Computed values

[SevenNet-l3i5 (machine-learned potential)] Cs₂K₂OI₂ (No. 139): formation energy = -1.4 eV/atom
[DFT (PBEsol)] BaNb₂F₆ (No. 162): formation energy = -2.8 eV/atom